Computed values

Q: What does r²SCAN+rVV10 give for NaTlBi2 (space group P4/mmm, no. 123)?
A: The ρ is 9.04 g cm⁻³, the energy above the lowest-energy combination of other phases is 22 meV atom⁻¹, the cohesive energy E_c is 2.33 eV/atom and the density of states at the Fermi energy is 0.38 per eV per atom.

Q: What does r²SCAN+rVV10 give for CaICl3 (space group P2/m, no. 10)?
A: The ρ is 2.87 g cm⁻³, the energy above the lowest-energy combination of other phases is 97 meV atom⁻¹ and the cohesive energy E_c is 3.21 eV/atom.

Q: What does LDA give for PdAu2Cd (space group P4/mmm, no. 123)?
A: The ρ is 15.70 g cm⁻³ and the density of states at the Fermi energy is 0.19 per eV per atom.

Q: What does r²SCAN+rVV10 give for PbSc2Se4 (space group Pnma)?
A: The ρ is 5.97 g cm⁻³, the energy above the lowest-energy combination of other phases is 5 meV atom⁻¹ and the cohesive energy E_c is 4.79 eV/atom.
As measured, PbSc2Se4 (orthorhombic) has a density of 5.9808 g/cm³ (calculated from X-ray cell).

Q: What does GGA-PBEsol give for CaPt3P (space group P4/nmm, no. 129)?
A: The ρ is 12.62 g cm⁻³ and the density of states at the Fermi energy is 0.46 per eV per atom.

Q: What does r²SCAN give for Ca4RuRh2H12 (space group I4/mmm)?
A: The ρ is 4.19 g cm⁻³, the energy above the lowest-energy combination of other phases is 34 meV atom⁻¹, the cohesive energy E_c is 3.47 eV/atom and the density of states at the Fermi energy is 0.11 per eV per atom.

Q: What does r²SCAN give for BaIrSb (space group I4_1md, no. 109)?
A: The ρ is 8.75 g cm⁻³, the energy above the lowest-energy combination of other phases is 178 meV atom⁻¹, the cohesive energy E_c is 4.56 eV/atom and the density of states at the Fermi energy is 0.44 per eV per atom.

Q: What does r²SCAN give for LiAlF4 (space group C2/c)?
A: The ρ is 2.72 g cm⁻³, the energy above the lowest-energy combination of other phases is 80 meV atom⁻¹ and the cohesive energy E_c is 5.02 eV/atom.

Task: estimate the r²SCAN result for La2MnGaO6 (space group C2/m, no. 12).
Answer: ρ 6.88 g cm⁻³ and cohesive energy E_c 6.06 eV/atom

Task: estimate the r²SCAN result for H2B2P2O7 (space group C2, no. 5).
Answer: ρ 2.26 g cm⁻³, energy above the lowest-energy combination of other phases 39 meV atom⁻¹ and cohesive energy E_c 5.35 eV/atom

Task: estimate the r²SCAN result for Na3IrH6 (space group P2_1/c, no. 14).
Answer: ρ 4.18 g cm⁻³, energy above the lowest-energy combination of other phases 24 meV atom⁻¹ and cohesive energy E_c 2.88 eV/atom

Task: estimate the r²SCAN result for SrSn2Bi2 (space group P-3m1, no. 164).
Answer: ρ 6.68 g cm⁻³, energy above the lowest-energy combination of other phases 119 meV atom⁻¹, cohesive energy E_c 2.88 eV/atom and density of states at the Fermi energy 0.06 per eV per atom